{"compound": "rocksalt CrN", "system": "Ge_{Cr} center, 1/16 substitution", "method": "r2SCAN", "remark": "not the ground state", "DOS within ~0.4 eV of EF [states/eV per atom]": 0.169, "spin polarisation in the vicinity of the Fermi level [%]": 32.34, "net μ_spin per cell [Bohr magnetons]": 44.41, "largest on-site spin moment [Bohr magnetons]": 2.670}
{"compound": "BaLaGeSn", "space_group": "Amm2", "method": "vdW-DF3-opt2", "DOS within ~0.4 eV of EF [states/eV per atom]": 0.791}
{"compound": "Ti3Ta3Ge4", "space_group": "Amm2", "method": "PET-OMat-S (machine-learned potential)", "bulk elastic modulus [GPa]": 162}
{"compound": "monoclinic Cs₂CdI₄", "space_group": "P2₁/m", "system": "In_{Cd} center, 1/4 substitution", "method": "r2SCAN", "lattice parameter a [Å]": 8.090, "lattice constant b [Å]": 8.442, "c [Å]": 11.19, "mean distance between the dopant and its 4 nearest neighbours [Å]": 2.948, "relative variation of the volume per atom [%]": 0.903}
{"compound": "Au₂SnBi(112̄0) slab", "space_group": "P6̄m2", "system": "4.5 Å thick film", "method": "HISS", "computed VBM–CBM gap [eV]": 0.0}
{"compound": "PtBi₂", "space_group": "P3̄m1", "system": "neutral Oᵢ center, 27 atoms per supercell", "method": "PBEsol", "DOS within ~0.4 eV of EF [states/eV per atom]": 0.503}
{"compound": "MgCd₂Se₂Te", "space_group": "P3m1", "system": "neutral Hᵢ center, 24-atom supercell, elemental reference states", "method": "r2SCAN", "energy of formation [eV]": 2.1}
{"compound": "CoNi2Al2", "space_group": "I4/mmm", "method": "PBEsol", "G_Hill [GPa]": 94.65, "VRH-averaged elastic modulus E [GPa]": 243.6, "elastic stiffness c11 [GPa]": 265.3, "elastic stiffness c12 [GPa]": 147.2, "elastic stiffness c13 [GPa]": 159.6, "elastic stiffness c33 [GPa]": 253.3}